Simulation summary

- Cl-transfer step from adsorbed Al(CH3)2Cl to the Cu(111) surface, Al(CH3)2Cl* → Al(CH3)2* + Cl*: r²SCAN+rVV10//rev-vdW-DF2 (remark: this method puts whole depositions too far uphill) reaction energy (each species adsorbed separately) 0.16 eV
- decomposition of adsorbed RuCl2(CO)2 to adsorbed RuCl2(CO) and adsorbed CO on Ru(0001) with 5.9 preadsorbed N atoms per nm², 1.02 nm² cell: RPBE//rev-vdW-DF2 (remark: this method puts whole depositions too far uphill; the layer rearranges into a higher form than its reference, and a lower one may exist) reaction energy (each species adsorbed separately) 0.14 eV
- reaction Al(Me-amd)* → Al* + Me-amd* on Al/Sc-terminated Al3Sc(111), Me-amd: N,N'-dimethylacetamidinate: r²SCAN+rVV10//rev-vdW-DF2 (remark: this method puts whole depositions too far uphill) reaction energy (each species adsorbed separately) -0.04 eV
- Si0.5Ge0.5(100)-(2×1), with one F on each dimer atom, etch step (*Si)GeF3 + F(g) → *Si• + GeF4(g) (F• breaking the last Ge-Si back bond, from the Ge side; once the site has reacted with 2 F2), at a site where one Ge atom starts bonded to F at 1.70, F at 1.74, F at 1.75, Si at 2.38 Å, 1.22 nm² cell: r²SCAN+rVV10 (remark: not checked against measurements; one random arrangement of the alloy) reaction energy (from the separated reactants to the separated products) -2.74 eV